{"compound": "ordered Mg₀.₅Zn₀.₂₅Cd₀.₂₅O", "space_group": "P1̄, triclinic", "method": "HSE", "remark": "doubtful: it includes the strain energy of another functional's geometry", "energy relative to the C2/m ordering [meV/atom]": 4.396}
{"compound": "ordered Sn₀.₅Ge₀.₅Se", "space_group": "C2/m, monoclinic", "method": "r²SCAN", "energy relative to the C2/m ordering [meV/atom]": -2.317}